Simulation summary

formula	functional	remark	q at EF = E_VBM + Eg/2 [e]	stable charge state, max. [e]	lowest stable charge state [e]
S_Mo in free-standing monolayer 2H-MoS2 under 4% biaxial tensile strain	dielectric-dependent range-separated hybrid r2SCAN	a charge is only barely stable	0.00	1	-1
complex of Zr_W and a nearby H adatom in unsupported monolayer 2H-WSe2	HSE	-	-1	0.00	-1